lanthanum iron zinc oxide La2FeZnO6 in #148, P = 20 GPa by HSE06 hybrid DFT => magnetic moment 0.20 Bohr magnetons per atom
Hf4AgCu intermetallic in #123 by r2SCAN meta-GGA => a-axis lattice constant 3.182 Å, unit-cell edge length c 11.55 Å, volumetric mass density 12.57 g/cm3, mean nearest-neighbor separation 2.917 Å, mean nearest-neighbour (NN) distance of copper for a coordination number of 12 2.951 Å